First-principles data

rhombohedral Al4NAs2P (space group R3m)
functional: HSE12s
incompressibility: 95 GPa